Simulation summary

| Crystal | System | Functional | Remark | Result |
|---|---|---|---|---|
| breaking of the Mo-O bond in a cluster model of MoO₃, MoO₂(OH)-OMoO₂OH, on reaction with HF₂⁻ in the aqueous phase | 4 additional explicit H₂O, etchant at 1 mol L⁻¹, path starting with binding of the new group at the metal center | ωB97M-V/C-PCM//B3LYP-D4 | this method missed its lab check; includes the metal's uptake of water; the metal may hold too few waters; forms with a further bridge, which can be much lower, were left out | G_rel of intermediate 3 (bond intact, new non-H2O ligand on metal, zero at separated reactants, 25 °C) -67.1 kJ mol⁻¹; G_rel of the 4th TS (Mo–O bond-breaking step, 25 °C, separated reactants as reference) -44.5 kJ mol⁻¹; G(product complex) − G(separated reactants) at 25 °C -79.6 kJ mol⁻¹ |
| the aqueous cleavage of the Si-O bond of SiF3-OSiH3 (a cluster model of SiO2) by acetic acid | 3 further explicit waters, etchant at 1 mol/L, associative path | r2SCAN-D4/SMD//B3LYP-D4 | this method missed its lab check | relative free energy ΔG of the adduct INT3 at 25 °C with the separated reactants as reference 27.5 kJ mol⁻¹; G_rel of the 4th TS (Si–O bond-breaking step, 25 °C, separated reactants as reference) 47.4 kJ mol⁻¹; G(product complex) − G(separated reactants) at 25 °C 27.0 kJ mol⁻¹ |
| the aqueous cleavage of the B-N bond of B(NH2)2-NHB(NH2)2 (a cluster model of boron nitride) by water (helped by H3PO4) | 3 further explicit waters, etchant at 1 mol/L, associative path | r2SCAN-D4/SMD//B3LYP-D4 | this method missed its lab check | relative free energy ΔG of the adduct INT3 at 25 °C with the separated reactants as reference -63.8 kJ mol⁻¹; ΔG(isolated reactants → TS4 with 3 H transfers) at 25 °C -3.6 kJ mol⁻¹; ΔG(INT4) vs. separated reactants (adduct, 25 °C) -48.0 kJ mol⁻¹; ΔG(TS5, B-N breaking) at 25 °C relative to separated reactants -9.8 kJ mol⁻¹; G(product complex) − G(separated reactants) at 25 °C -89.0 kJ mol⁻¹ |
| reaction SiF₃-SiH₂OH + HF₂⁻ (Si-Si cleavage, aqueous, Si cluster model) | explicit solvation by 3 further H2O, 1 mol dm⁻³ etchant, by an associative mechanism | ωB97M-V/C-PCM//B3LYP-D4 | this method missed its lab check | INT3 free energy at 25 °C referenced to infinitely separated reactants (after bond scission, with a new group on the reaction center) 16.6 kJ mol⁻¹; G_rel (TS4, Si-O formation, 25 °C, zero at separated reactants) 24.6 kJ mol⁻¹; Gibbs energy of the fourth intermediate relative to the separated reactants, with the bond broken and a new group on the center, 25 °C 2.0 kJ mol⁻¹; TS5 Gibbs energy minus the sum of the isolated reactant Gibbs energies (3 H transfers, T = 25 °C) 18.1 kJ mol⁻¹; G(product complex) − G(separated reactants) at 25 °C -175.9 kJ mol⁻¹ |
| cleavage of the Si–N bond in the cluster model Si(OSiH₃)₂(NH₂)–NHSiH₃ of silicon oxynitride by HF₂⁻ and NH₄⁺ in water | explicit solvation by 3 extra waters, 1 molar etchant in preassociated form, associative channel | r2SCAN-D4/SMD//B3LYP-D4 | this method missed its lab check | relative free energy ΔG of the adduct INT3 at 25 °C with the separated reactants as reference -32.2 kJ mol⁻¹; G_rel of the 4th TS (Si–N bond-breaking step, 25 °C, separated reactants as reference) -11.9 kJ mol⁻¹; G(product complex) − G(separated reactants) at 25 °C -54.6 kJ mol⁻¹ |
| H₂O₂-mediated Si–O bond scission in the SiO₂ model cluster SiF₃-OSiH₃ in water without cleavage of the etchant's O–O bond | explicit solvation by 3 further H2O, 1 mol dm⁻³ etchant, by an associative mechanism | ωB97M-V/C-PCM//B3LYP-D4 | this method missed its lab check | relative free energy ΔG of the adduct INT3 at 25 °C with the separated reactants as reference 49.4 kJ mol⁻¹; G_rel of the 4th TS (Si–O bond-breaking step, 25 °C, separated reactants as reference) 62.3 kJ mol⁻¹; G(product complex) − G(separated reactants) at 25 °C 54.9 kJ mol⁻¹ |
| wet-etch step in which HF in water breaks the Si-O bond of the SiO₂ cluster model Si(OH)F₂-OSiH₃ | with 1 more explicit water and 1 M etchant, adduct-forming associative path | r2SCAN-D4/SMD//B3LYP-D4 | this method missed its lab check | relative free energy ΔG of the adduct INT3 at 25 °C with the separated reactants as reference 23.0 kJ mol⁻¹; G(product complex) − G(separated reactants) at 25 °C 16.1 kJ mol⁻¹ |
| cleavage of the Si–N bond of the silicon nitride cluster model Si(NH₂)₂(OH)-NHSiH₃ by H₃PO₄ in aqueous solution | explicit solvation by 3 further H2O, 1 mol dm⁻³ etchant, by an associative mechanism | r2SCAN-D4/SMD//B3LYP-D4 | this method missed its lab check | relative free energy ΔG of the adduct INT3 at 25 °C with the separated reactants as reference -41.9 kJ mol⁻¹; ΔG(isolated reactants → TS4 with 3 H transfers) at 25 °C -17.9 kJ mol⁻¹; ΔG(INT4) vs. separated reactants (adduct, 25 °C) -56.2 kJ mol⁻¹; ΔG(TS5, Si-N breaking) at 25 °C relative to separated reactants -28.0 kJ mol⁻¹ |
| breaking of the Ta-O bond in a cluster model of Ta₂O₅, TaO(OH)₂-OTaO(OH)₂, on reaction with HF₂⁻ in the aqueous phase | 3 additional explicit H₂O, etchant at 1 mol L⁻¹, path starting with binding of the new group at the metal center | LC-ωPBE-D3(BJ)/SMD//B3LYP-D4 | this method missed its lab check; includes the metal's uptake of water; the metal may hold too few waters; forms with a further bridge, which can be much lower, were left out | G_rel of intermediate 3 (bond intact, new non-H2O ligand on metal, zero at separated reactants, 25 °C) -156.8 kJ mol⁻¹; ΔG(isolated reactants → TS4 with 2 H transfers) at 25 °C -103.4 kJ mol⁻¹; Int4 free energy relative to the separate reactants at 25 °C (bond whole, new non-water group on the metal) -130.3 kJ mol⁻¹; ΔG(TS5, Ta-O breaking) at 25 °C relative to separated reactants -89.3 kJ mol⁻¹; G(product complex) − G(separated reactants) at 25 °C -129.4 kJ mol⁻¹ |
| aqueous-phase hydrolysis of the Si-O linkage by H₃O⁺ in the Si(OSiH₃)F₂-OSiH₃ cluster representing SiO₂ | explicit solvation by 6 further H2O, 1 mol dm⁻³ etchant, by an associative mechanism | r2SCAN-D4/SMD//B3LYP-D4 | this method missed its lab check; probably too high, as the hydronium must stay beside the bond | relative free energy ΔG of the adduct INT3 at 25 °C with the separated reactants as reference 49.0 kJ mol⁻¹; G_rel of the 4th TS (Si–O bond-breaking step, 25 °C, separated reactants as reference) 52.3 kJ mol⁻¹; G(product complex) − G(separated reactants) at 25 °C 34.2 kJ mol⁻¹ |
| Si–N bond cleavage in Si(NHSiH₃)₂(NH₂)-NHSiH₃ (silicon nitride cluster model) via acid hydrolysis with aqueous H₃O⁺ | explicit solvation by 3 further H2O, 1 mol dm⁻³ etchant, by an associative mechanism | ωB97M-V/C-PCM//B3LYP-D4 | this method missed its lab check | relative free energy ΔG of the adduct INT3 at 25 °C with the separated reactants as reference -19.2 kJ mol⁻¹; ΔG(INT4) vs. separated reactants (adduct, 25 °C) -27.2 kJ mol⁻¹ |
| aqueous-phase reaction of F⁻ with the hafnium silicate model cluster SiF₃–OHf(OH)₃ that breaks the Si–O bond | explicit solvation by 3 further H2O, 1 mol dm⁻³ etchant, by an associative mechanism | r2SCAN-D4/SMD//B3LYP-D4 | this method missed its lab check; includes the metal's uptake of water; the metal may hold too few waters; forms with a further bridge, which can be much lower, were left out | relative free energy ΔG of the adduct INT3 at 25 °C with the separated reactants as reference -64.6 kJ mol⁻¹; G_rel of the 4th TS (Si–O bond-breaking step, 25 °C, separated reactants as reference) -27.6 kJ mol⁻¹; G(product complex) − G(separated reactants) at 25 °C -47.6 kJ mol⁻¹ |
| H₃O⁺-assisted Si–O bond scission by HF in the gallium silicate cluster SiF₃-OGa(OH)₂(H₂O) in water | explicit solvation by 3 extra waters, 1 molar etchant in preassociated form, associative channel | PBE0-D3(BJ)/SMD//B3LYP-D4 | this method missed its lab check; includes the metal's uptake of water; the metal may hold too few waters; forms with a further bridge, which can be much lower, were left out | relative free energy ΔG of the adduct INT3 at 25 °C with the separated reactants as reference -47.8 kJ mol⁻¹; G_rel of the 4th TS (Si–O bond-breaking step, 25 °C, separated reactants as reference) -7.4 kJ mol⁻¹; G(product complex) − G(separated reactants) at 25 °C -29.0 kJ mol⁻¹ |
| the aqueous cleavage of the Si-O bond of Si(NH2)2(OH)-OSiH3 (a cluster model of silicon oxynitride) by H3PO4 with H3O⁺ | 3 further explicit waters, etchant at 1 mol/L, its parts already together, associative path | r2SCAN-D4/SMD//B3LYP-D4 | this method missed its lab check | relative free energy ΔG of the adduct INT3 at 25 °C with the separated reactants as reference -27.6 kJ mol⁻¹; ΔG(INT4) vs. separated reactants (adduct, 25 °C) -84.7 kJ mol⁻¹; Gibbs energy of the fifth transition state relative to the separated reactants (Si-O forms, 25 °C) -53.5 kJ/mol; Gibbs energy change from the separated reactants to the fifth intermediate (adduct) at 25 °C -77.9 kJ mol⁻¹; relative Gibbs energy of adduct IM6 at 25 °C (separated reactants = 0) -79.7 kJ mol⁻¹; Gibbs free energy of intermediate 7 (adduct) relative to the separated reactants at 25 °C -59.7 kJ mol⁻¹ |
| reaction of the F⁻ anion with the silicon nitride model compound Si(NH₂)₂(OH)-NH₂ to break the Si–N bond under aqueous conditions | explicit solvation by 3 further H2O, 1 mol dm⁻³ etchant, by an associative mechanism | LC-ωPBE-D3(BJ)/SMD//B3LYP-D4 | this method missed its lab check | relative free energy ΔG of the adduct INT3 at 25 °C with the separated reactants as reference 39.5 kJ mol⁻¹ |
| the aqueous cleavage of the Si-O bond of SiF3-OAl(OH)3⁻ (a cluster model of a silicate of Al) by water (helped by H3PO4) | 3 further explicit waters, etchant at 1 mol/L, associative path | r2SCAN-D4/SMD//B3LYP-D4 | this method missed its lab check; includes the metal's uptake of water; the metal may hold too few waters; forms with a further bridge, which can be much lower, were left out | relative free energy ΔG of the adduct INT3 at 25 °C with the separated reactants as reference -12.0 kJ mol⁻¹; ΔG(INT4) vs. separated reactants (adduct, 25 °C) -7.4 kJ mol⁻¹; G(product complex) − G(separated reactants) at 25 °C -9.8 kJ mol⁻¹ |
| reaction Si(SiH₃)(OH)₂-SiH₃ + HF₂⁻ (Si-Si cleavage, aqueous, Si cluster model) | explicit solvation by 4 further H2O, 1 mol dm⁻³ etchant, by an associative mechanism | r2SCAN-D4/SMD//B3LYP-D4 | this method missed its lab check | INT3 free energy at 25 °C referenced to infinitely separated reactants (after bond scission, with a new group on the reaction center) 23.1 kJ mol⁻¹; G(product complex) − G(separated reactants) at 25 °C -104.7 kJ mol⁻¹ |
| breaking of the W-O bond in a cluster model of WO₃, WO₂(OH)-OWO₂OH, on reaction with HF₂⁻ in the aqueous phase | 4 additional explicit H₂O, etchant at 1 mol L⁻¹, path starting with binding of the new group at the metal center | ωB97M-V/SMD//B3LYP-D4 | this method missed its lab check; includes the metal's uptake of water; the metal may hold too few waters; forms with a further bridge, which can be much lower, were left out | G_rel of intermediate 3 (bond intact, new non-H2O ligand on metal, zero at separated reactants, 25 °C) -91.4 kJ mol⁻¹; G_rel of the 4th TS (W–O bond-breaking step, 25 °C, separated reactants as reference) -63.4 kJ mol⁻¹; G(product complex) − G(separated reactants) at 25 °C -80.1 kJ mol⁻¹ |
| the aqueous cleavage of the Si-N bond of Si(OSiH3)2(NH2)-NHSiH3 (a cluster model of silicon oxynitride) by HF with H3PO4 | 3 further explicit waters, etchant at 1 mol/L, its parts already together, associative path | ωB97M-V/SMD//B3LYP-D4 | this method missed its lab check | relative free energy ΔG of the adduct INT3 at 25 °C with the separated reactants as reference -74.6 kJ mol⁻¹; G_rel of the 4th TS (Si–O bond-breaking step, 25 °C, separated reactants as reference) -20.5 kJ mol⁻¹; ΔG(INT4) vs. separated reactants (adduct, 25 °C) -30.2 kJ mol⁻¹; Gibbs energy of the fifth transition state relative to the separated reactants (Si-O forms, 25 °C) -3.4 kJ/mol; Gibbs energy change from the separated reactants to the fifth intermediate (adduct) at 25 °C -43.8 kJ mol⁻¹; relative Gibbs energy of adduct IM6 at 25 °C (separated reactants = 0) -55.5 kJ mol⁻¹ |
| Si–N bond-breaking reaction of Si(NHSiH₃)(NH₂)₂-NHSiH₃ (a cluster representing silicon nitride) with HF and H₃PO₄ in water | explicit solvation by 3 extra waters, 1 molar etchant in preassociated form, associative channel | ωB97M-V/SMD//B3LYP-D4 | this method missed its lab check | relative free energy ΔG of the adduct INT3 at 25 °C with the separated reactants as reference -88.4 kJ mol⁻¹; G_rel of the 4th TS (Si–N bond-breaking step, 25 °C, separated reactants as reference) -68.3 kJ mol⁻¹; G(product complex) − G(separated reactants) at 25 °C -107.1 kJ mol⁻¹ |
| the aqueous cleavage of the Si-O bond of Si(NH2)2(OH)-OSiH3 (a cluster model of silicon oxynitride) by HF2⁻ with NH4⁺ | 3 further explicit waters, etchant at 1 mol/L, its parts already together, associative path | ωB97M-V/C-PCM//B3LYP-D4 | this method missed its lab check | relative free energy ΔG of the adduct INT3 at 25 °C with the separated reactants as reference -64.1 kJ mol⁻¹; G_rel of the 4th TS (Si–O bond-breaking step, 25 °C, separated reactants as reference) 24.1 kJ mol⁻¹; G(product complex) − G(separated reactants) at 25 °C 15.6 kJ mol⁻¹ |
| Ge–O bond cleavage in Ge(OH)F₂-OSiH₃ (a cluster model of SiGe oxide) by HCl in aqueous solution | explicit solvation by 3 extra waters, 1 molar etchant in preassociated form, associative channel | r2SCAN-D4/SMD//B3LYP-D4 | this method missed its lab check | relative free energy ΔG of the adduct INT3 at 25 °C with the separated reactants as reference -4.6 kJ mol⁻¹; G_rel of the 4th TS (Ge–O bond-breaking step, 25 °C, separated reactants as reference) 13.4 kJ mol⁻¹; G(product complex) − G(separated reactants) at 25 °C -6.6 kJ mol⁻¹ |
| HF₂⁻ attack on the Si-O bond of the SiF₃-OAl(OH)₃⁻ cluster, a model of Al silicate, in water | explicit solvation by 3 further H2O, 1 mol dm⁻³ etchant, by an associative mechanism | ωB97M-V/SMD//B3LYP-D4 | this method missed its lab check; continuum solvation is poor at so high a charge; includes the metal's uptake of water; the metal may hold too few waters; forms with a further bridge, which can be much lower, were left out | relative free energy ΔG of the adduct INT3 at 25 °C with the separated reactants as reference 2.7 kJ mol⁻¹; G_rel of the 4th TS (Si–O bond-breaking step, 25 °C, separated reactants as reference) 27.0 kJ mol⁻¹; G(product complex) − G(separated reactants) at 25 °C -21.3 kJ mol⁻¹ |